Relaxed structures from a DFT study of these cases:
- cleavage on the (10-11) plane of LiTaO3 (R3c); LiNbO3-type structure
- the (10-11) surface of LiTaO3 (R3c); LiNbO3-type structure

They can include metastable forms, forms that only their symmetry keeps from distorting, and reference structures, such as a clean host or a free molecule. Many lattices were held, and may come from another functional. Learned potentials proposed many of the starting structures, and made any amorphous part.

A slab (8 Li, 24 O and 8 Ta atoms), relaxed in r2SCAN with the first 11 atoms held:
40
Lattice="5.1357 0 0 2.5679 4.8323 0 0 0 30" pbc="T T F"
Li 2.568 0.794 12.845
O 6.7 4.011 13.196
Ta 5.136 2.784 13.761
O 3.49 1.936 14.254
O 4.493 4.501 14.716
Li 2.568 3.893 14.962
O 6.139 2.277 15.312
Ta 2.568 1.05 15.878
O 4.213 0.202 16.37
O 3.21 2.768 16.833
Li 5.136 2.159 17.078
O 4.556 3.351 6.091
Ta 5.344 3.256 7.631
O 1.702 2.123 7.802
O 3.432 0.099 8.322
Li 2.644 4.258 8.822
O 4.097 2.759 8.968
Ta 2.585 1.457 9.479
O 0.985 0.579 10.005
O 1.944 3.154 10.424
Li 5.144 2.504 10.771
O 3.613 0.912 11.022
Ta 2.575 4.534 11.682
O 4.219 3.667 12.105
O 5.788 1.403 12.552
O 1.56 0.548 17.385
Ta 2.545 4.133 18.045
O 6.075 3.258 18.519
O 4.476 0.998 18.934
Li 2.53 0.437 19.147
O 3.642 3.688 19.518
Ta 5.123 2.341 20.187
O 1.593 1.456 20.628
O 5.905 3.913 21.244
Li 2.698 3.582 21.324
O 3.932 1.942 21.555
Ta 2.561 0.494 22.227
O 3.453 4.703 22.664
O 3.245 0.656 23.891
Li 5.019 0.434 24.054

A slab (8 Li, 24 O and 8 Ta atoms), relaxed in r2SCAN with the first 11 atoms held:
40
Lattice="5.1357 0 0 2.5679 4.8323 0 0 0 30.5" pbc="T T F"
O 4.493 4.501 13.062
Li 2.568 3.893 13.308
O 6.139 2.277 13.659
Ta 2.568 1.05 14.224
O 4.213 0.202 14.716
O 3.21 2.768 15.179
Li 5.136 2.159 15.424
O 1.565 0.544 15.775
Ta 2.568 4.148 16.341
O 6.058 3.301 16.833
O 4.493 1.034 17.296
O 3.134 1.662 6.556
Ta 2.354 1.55 8.099
O 0.872 0.4 8.271
O 6.829 3.222 8.792
Li 5.05 2.555 9.297
O 3.61 1.056 9.429
Ta 2.547 4.579 9.95
O 4.143 3.702 10.486
O 5.761 1.44 10.891
Li 2.567 0.79 11.237
O 6.647 4.035 11.488
Ta 5.126 2.81 12.157
O 3.481 1.946 12.561
Li 2.618 0.373 17.602
O 3.566 3.628 17.864
Ta 5.127 2.402 18.51
O 1.627 1.487 18.927
O 5.747 4.105 19.454
Li 2.585 3.527 19.78
O 4.138 1.867 19.986
Ta 2.425 0.666 20.604
O 1.95 2.426 21.341
O 3.48 4.657 21.26
Li 5.073 1.713 21.801
O 3.56 0.479 22.203
Ta 6.959 3.693 22.779
O 5.499 2.784 23.385
O 2.837 3.87 24.26
Li 4.351 3.08 24.694

A slab (8 Li, 24 O and 8 Ta atoms), relaxed in r2SCAN with the first 11 atoms held:
40
Lattice="5.1357 0 0 2.5679 4.8323 0 0 0 30" pbc="T T F"
Li 2.568 0.794 12.845
O 6.7 4.011 13.196
Ta 5.136 2.784 13.761
O 3.49 1.936 14.254
O 4.493 4.501 14.716
Li 2.568 3.893 14.962
O 6.139 2.277 15.312
Ta 2.568 1.05 15.878
O 4.213 0.202 16.37
O 3.21 2.768 16.833
Li 5.136 2.159 17.078
O 4.56 3.392 6.092
Ta 5.345 3.276 7.633
O 1.696 2.131 7.8
O 3.438 0.116 8.323
Li 2.647 4.277 8.825
O 4.094 2.776 8.964
Ta 2.584 1.471 9.48
O 0.987 0.591 10.006
O 1.941 3.167 10.419
Li 5.139 2.513 10.768
O 3.614 0.923 11.02
Ta 2.575 4.541 11.684
O 4.216 3.672 12.103
O 5.79 1.407 12.549
O 1.57 0.53 17.398
Ta 2.576 4.137 18.051
O 6.079 3.213 18.46
O 4.52 0.995 18.998
Li 2.552 0.427 19.323
O 3.568 3.593 19.522
Ta 5.279 2.389 20.139
O 1.659 1.552 20.792
O 5.755 4.148 20.878
Li 2.637 3.42 21.335
O 4.151 2.192 21.741
Ta 3.323 0.572 22.32
O 7.347 4.49 22.928
O 2.303 0.74 23.797
Li 3.353 4.801 24.241

A slab (8 Li, 24 O and 8 Ta atoms), relaxed in r2SCAN with the first 10 atoms held:
40
Lattice="5.1357 0 0 2.5679 4.8323 0 0 0 29" pbc="T T F"
O 4.493 4.501 12.6
Li 2.568 3.893 12.845
O 6.139 2.277 13.196
Ta 2.568 1.05 13.761
O 4.213 0.202 14.254
O 3.21 2.768 14.716
Li 5.136 2.159 14.962
O 1.565 0.544 15.312
Ta 2.568 4.148 15.878
O 6.058 3.301 16.37
O 3.375 2.355 6.487
Li 2.404 3.992 6.584
O 5.656 4.413 6.602
Li 5.095 2.769 7.38
Ta 2.579 1.066 7.535
O 0.697 0.535 7.791
O 1.857 2.995 8.474
O 3.508 0.804 9.154
Ta 2.512 4.414 9.458
O 4.17 3.595 10.047
O 5.802 1.263 10.568
Li 2.547 0.733 10.839
O 6.699 3.937 11.128
Ta 5.177 2.727 11.497
O 3.525 1.906 12.257
Li 2.532 0.515 16.932
O 4.475 1.029 16.972
O 3.645 3.713 17.495
Ta 5.112 2.477 17.957
O 1.62 1.571 18.584
Li 2.635 3.649 19.028
O 5.878 4.115 19.174
O 4.052 1.966 19.558
Ta 2.61 0.801 20.061
O 3.527 4.561 20.575
O 1.813 2.229 21.347
O 3.446 0.313 21.926
Ta 2.33 3.932 21.861
Li 2.86 1.613 23.179
O 3.094 3.544 23.432

A slab (8 Li, 24 O and 8 Ta atoms), relaxed in r2SCAN with the first 11 atoms held:
40
Lattice="5.1357 0 0 2.5679 4.8323 0 0 0 30.5" pbc="T T F"
O 4.493 4.501 13.062
Li 2.568 3.893 13.308
O 6.139 2.277 13.659
Ta 2.568 1.05 14.224
O 4.213 0.202 14.716
O 3.21 2.768 15.179
Li 5.136 2.159 15.424
O 1.565 0.544 15.775
Ta 2.568 4.148 16.341
O 6.058 3.301 16.833
O 4.493 1.034 17.296
O 3.085 1.986 6.785
Li 2.862 3.916 6.999
O 0.877 0.401 8.204
Ta 2.305 1.616 8.352
O 6.901 3.356 8.778
O 3.532 0.992 9.595
Ta 2.577 4.646 10.068
O 4.142 3.729 10.55
O 5.873 1.458 10.883
Li 2.567 0.725 11.317
O 6.696 4.041 11.55
Ta 5.127 2.806 12.116
O 3.516 1.92 12.568
Li 2.612 0.473 17.577
O 3.54 3.611 17.877
Ta 5.156 2.511 18.531
O 1.569 1.436 18.941
Li 2.505 4.521 19.309
O 5.75 4.113 19.398
O 4.168 1.735 20
Ta 2.518 0.889 20.632
O 3.519 4.517 20.921
O 1.847 2.33 21.576
O 5.873 4.806 22.258
Ta 2.614 4.225 22.552
Li 5.126 2.488 22.689
O 0.566 0.871 23.48
Li 2.443 1.302 23.534
O 3.428 2.926 23.558

A slab (8 Li, 24 O and 8 Ta atoms), relaxed in r2SCAN with the first 11 atoms held:
40
Lattice="5.1357 0 0 2.5679 4.8323 0 0 0 30" pbc="T T F"
Li 2.568 0.794 12.845
O 6.7 4.011 13.196
Ta 5.136 2.784 13.761
O 3.49 1.936 14.254
O 4.493 4.501 14.716
Li 2.568 3.893 14.962
O 6.139 2.277 15.312
Ta 2.568 1.05 15.878
O 4.213 0.202 16.37
O 3.21 2.768 16.833
Li 5.136 2.159 17.078
O 4.618 3.707 6.308
Li 2.282 0.814 6.512
O 1.687 2.124 7.73
Ta 5.391 3.336 7.878
O 3.363 0.243 8.306
O 4.164 2.711 9.122
Ta 2.549 1.532 9.594
O 0.986 0.608 10.071
O 1.821 3.173 10.416
Li 5.121 2.463 10.854
O 3.561 0.923 11.078
Ta 2.57 4.53 11.638
O 4.181 3.646 12.111
O 5.761 1.391 12.566
O 1.573 0.539 17.398
Ta 2.532 4.14 18.026
O 6.077 3.269 18.512
O 4.484 1.007 18.92
Li 2.552 0.422 19.167
O 3.605 3.662 19.54
Ta 5.055 2.372 20.196
O 1.566 1.474 20.688
O 5.845 3.919 21.244
Li 2.54 3.438 21.253
O 3.99 1.812 21.568
Ta 2.301 0.457 22.209
O 3.439 4.264 22.676
Li 3.805 2.602 23.481
O 2.736 1.174 23.8

A slab (8 Li, 24 O and 8 Ta atoms), relaxed in r2SCAN with the first 11 atoms held:
40
Lattice="5.1357 0 0 2.5679 4.8323 0 0 0 30" pbc="T T F"
Li 2.568 0.794 12.845
O 6.7 4.011 13.196
Ta 5.136 2.784 13.761
O 3.49 1.936 14.254
O 4.493 4.501 14.716
Li 2.568 3.893 14.962
O 6.139 2.277 15.312
Ta 2.568 1.05 15.878
O 4.213 0.202 16.37
O 3.21 2.768 16.833
Li 5.136 2.159 17.078
O 4.63 3.716 6.301
Li 2.313 0.814 6.546
O 1.692 2.133 7.729
Ta 5.395 3.339 7.877
O 3.363 0.25 8.298
O 4.167 2.712 9.116
Ta 2.549 1.537 9.599
O 0.987 0.61 10.066
O 1.822 3.177 10.413
Li 5.125 2.462 10.852
O 3.563 0.926 11.077
Ta 2.573 4.532 11.644
O 4.182 3.645 12.105
O 5.764 1.39 12.561
O 1.557 0.546 17.385
Ta 2.543 4.131 18.042
O 6.074 3.256 18.519
O 4.472 0.995 18.934
Li 2.523 0.427 19.137
O 3.64 3.685 19.517
Ta 5.118 2.337 20.185
O 1.59 1.455 20.632
O 5.901 3.908 21.247
Li 2.694 3.565 21.32
O 3.929 1.933 21.553
Ta 2.552 0.488 22.225
O 3.447 4.686 22.661
O 3.232 0.656 23.894
Li 4.999 0.394 24.045

A slab (16 Li, 48 O and 16 Ta atoms), relaxed in r2SCAN with the first 22 atoms held:
80
Lattice="2.5679 4.8323 0 -7.7036 4.8323 0 0 0 30" pbc="T T F"
Li -5.136 5.626 12.845
Li 0 5.626 12.845
O -3.571 4.011 13.196
O 1.565 4.011 13.196
Ta 0 2.784 13.761
Ta -2.568 7.616 13.761
O -1.646 1.936 14.254
O -4.213 6.768 14.254
O -5.778 4.501 14.716
O -0.642 4.501 14.716
Li -2.568 3.893 14.962
Li -5.136 8.725 14.962
O 1.003 2.277 15.312
O -1.565 7.11 15.312
Ta -5.136 5.882 15.878
Ta 0 5.882 15.878
O -3.49 5.035 16.37
O 1.646 5.035 16.37
O -1.926 2.768 16.833
O -4.493 7.6 16.833
Li 0 2.159 17.078
Li -2.568 6.991 17.078
O -5.648 3.705 6.301
O -0.513 3.705 6.301
Li -5.416 5.637 6.524
Li -0.28 5.637 6.524
O -6.019 6.954 7.728
O -0.883 6.954 7.728
Ta -4.881 3.333 7.875
Ta 0.255 3.333 7.875
O -4.344 5.074 8.3
O 0.792 5.074 8.3
O -0.975 2.709 9.116
O -3.543 7.541 9.116
Ta -5.158 6.364 9.595
Ta -0.022 6.364 9.595
O -6.72 5.438 10.068
O -1.585 5.438 10.068
O -3.318 3.171 10.415
O -5.886 8.003 10.415
Li -0.023 2.454 10.85
Li -2.591 7.286 10.85
O -4.144 5.755 11.076
O 0.992 5.755 11.076
Ta -2.565 4.528 11.64
Ta -5.133 9.361 11.64
O -0.955 3.644 12.107
O -3.523 8.476 12.107
O 0.624 1.388 12.565
O -1.944 6.22 12.565
O -6.146 5.382 17.389
O -1.01 5.382 17.389
Ta -2.586 4.134 18.04
Ta -5.154 8.966 18.04
O -4.192 3.261 18.523
O 0.944 3.261 18.523
O -0.657 1 18.94
O -3.224 5.832 18.94
Li -5.178 5.278 19.138
Li -0.042 5.278 19.138
O -1.489 3.691 19.518
O -4.057 8.523 19.518
Ta -0.008 2.344 20.183
Ta -2.576 7.177 20.183
O -6.104 6.295 20.637
O -0.968 6.295 20.637
Li -2.428 3.578 21.32
O -4.359 3.916 21.252
O 0.776 3.916 21.252
Li -4.996 8.41 21.32
O -1.195 1.943 21.558
O -3.763 6.776 21.558
Ta -5.136 5.331 22.227
Ta 0 5.331 22.227
O -6.809 4.697 22.664
O -1.673 4.697 22.664
O -4.458 5.498 23.9
O 0.677 5.498 23.9
Li -0.12 0.427 24.033
Li -2.688 5.26 24.033

A slab (16 Li, 48 O and 16 Ta atoms), relaxed in r2SCAN with the first 22 atoms held:
80
Lattice="2.5679 -4.8323 0 7.7036 4.8323 0 0 0 30" pbc="T T F"
Li 2.568 0.794 12.845
Li 7.704 0.794 12.845
O 4.132 -0.821 13.196
O 6.7 4.011 13.196
Ta 2.568 -2.049 13.761
Ta 5.136 2.784 13.761
O 3.49 1.936 14.254
O 8.626 1.936 14.254
O 1.926 -0.331 14.716
O 7.061 -0.331 14.716
Li 5.136 -0.94 14.962
Li 7.704 3.893 14.962
O 3.571 -2.555 15.312
O 6.139 2.277 15.312
Ta 2.568 1.05 15.878
Ta 7.704 1.05 15.878
O 4.213 0.202 16.37
O 9.349 0.202 16.37
O 5.778 -2.065 16.833
O 8.346 2.768 16.833
Li 2.568 -2.674 17.078
Li 5.136 2.159 17.078
O 2.067 -1.124 6.3
O 7.202 -1.124 6.3
Li 2.309 0.808 6.528
Li 7.445 0.808 6.528
O 4.262 -2.708 7.727
O 6.83 2.125 7.727
Ta 2.832 -1.497 7.875
Ta 5.4 3.335 7.875
O 3.368 0.244 8.302
O 8.504 0.244 8.302
O 1.6 -2.121 9.114
O 6.736 -2.121 9.114
Ta 2.552 1.534 9.594
Ta 7.688 1.534 9.594
O 0.989 0.609 10.069
O 6.125 0.609 10.069
O 4.393 -1.658 10.413
O 6.96 3.175 10.413
Li 2.556 -2.368 10.848
Li 5.124 2.464 10.848
O 3.564 0.926 11.077
O 8.7 0.926 11.077
Ta 5.14 -0.301 11.641
Ta 7.708 4.532 11.641
O 1.614 -1.186 12.107
O 6.75 -1.186 12.107
O 3.195 -3.442 12.564
O 5.763 1.39 12.564
O 1.558 0.548 17.389
O 6.694 0.548 17.389
Ta 5.117 -0.7 18.04
Ta 7.685 4.132 18.04
O 3.508 -1.569 18.522
O 6.076 3.263 18.522
O 4.477 0.998 18.936
O 9.613 0.998 18.936
Li 2.536 0.423 19.134
Li 7.672 0.423 19.134
O 1.075 -1.146 19.52
O 6.211 -1.146 19.52
Ta 2.554 -2.492 20.183
Ta 5.121 2.34 20.183
O 4.167 -3.368 20.633
O 6.735 1.464 20.633
Li 5.259 -1.278 21.322
O 3.334 -0.922 21.252
O 8.47 -0.922 21.252
Li 7.827 3.554 21.322
O 3.939 1.933 21.557
O 9.075 1.933 21.557
Ta 2.551 0.493 22.221
Ta 7.687 0.493 22.221
O 0.879 -0.142 22.654
O 6.014 -0.142 22.654
O 3.222 0.676 23.894
O 8.358 0.676 23.894
Li 2.431 -4.368 24.007
Li 4.999 0.464 24.007

A slab (16 Li, 48 O and 16 Ta atoms), relaxed in r2SCAN with the first 22 atoms held:
80
Lattice="2.5679 4.8323 0 -7.7036 4.8323 0 0 0 30" pbc="T T F"
Li -5.136 5.626 12.845
Li 0 5.626 12.845
O -3.571 4.011 13.196
O 1.565 4.011 13.196
Ta 0 2.784 13.761
Ta -2.568 7.616 13.761
O -1.646 1.936 14.254
O -4.213 6.768 14.254
O -5.778 4.501 14.716
O -0.642 4.501 14.716
Li -2.568 3.893 14.962
Li -5.136 8.725 14.962
O 1.003 2.277 15.312
O -1.565 7.11 15.312
Ta -5.136 5.882 15.878
Ta 0 5.882 15.878
O -3.49 5.035 16.37
O 1.646 5.035 16.37
O -1.926 2.768 16.833
O -4.493 7.6 16.833
Li 0 2.159 17.078
Li -2.568 6.991 17.078
O -4.601 3.904 5.886
Li -2.614 4.393 5.91
O -0.898 3.554 6.345
O -3.043 6.177 6.355
Li -4.824 5.657 6.51
Ta -2.353 7.59 7.261
O -6.164 6.889 7.667
Ta 0.102 3.278 7.792
O -3.27 2.133 7.886
O -4.735 4.675 8.395
O 0.894 4.878 8.438
O -3.733 7.455 8.757
Li -4.927 9.054 8.83
O -0.927 2.65 9.207
Ta -5.082 6.145 9.406
Ta 0.022 6.315 9.565
O -6.778 5.442 10.105
O -1.558 5.394 10.099
O -5.759 7.966 10.435
O -3.248 3.066 10.56
Li -2.638 7.399 10.65
Li 0.086 2.438 10.86
O -4.082 5.737 11.01
O 1.022 5.716 11.145
Ta -2.563 4.511 11.591
Ta -5.161 9.326 11.605
O -0.932 3.646 12.181
O -3.495 8.479 12.17
O 0.655 1.395 12.666
O -1.946 6.198 12.679
O -6.132 5.375 17.479
O -1.005 5.377 17.486
Ta -2.559 4.174 17.925
Ta -5.087 9.004 17.978
O 0.979 3.182 18.491
O -4.193 3.261 18.516
O -0.703 1.022 18.977
O -3.222 5.891 18.986
Li -5.079 5.294 19.239
Li -0.107 5.387 19.307
O -1.611 3.595 19.501
O -4.121 8.545 19.576
Ta -0.016 2.485 20.007
Ta -2.541 7.289 20.088
O 0.528 4.19 20.864
O -4.382 4.279 20.917
O -6.334 6.245 20.887
O -1.076 6.413 20.865
Li -2.637 3.378 21.114
O -1.126 2.226 21.701
O -3.383 7.46 21.945
Ta -5.931 4.69 22
Ta 0.839 5.359 22.266
Li -2.019 6.276 22.798
O -5.243 9.313 22.805
Li -5.035 7.298 22.89
O -5.138 5.462 23.382
O -0.48 5.427 23.473
